Crystal & Symmetry & Case & Functional & V/N [Å³ per atom] \\
\hline
BaCu$_{2}$P$_{2}$ & I4/mmm, No. 139 & - & r2SCAN meta-GGA & 19.3 \\
WMoPtAl9 & P312 & - & MACE-MPA-0 (machine-learned potential) & 15.1 \\
CsCu$_{2}$BiCl$_{6}$ & R$\bar{3}$, No. 148 & at 0.5 GPa & DFT (PBEsol) & 31.4 \\
GaAl$_{2}$N$_{3}$ & C222, No. 21 & - & PET-OMAD-S (machine-learned potential) & 10.8 \\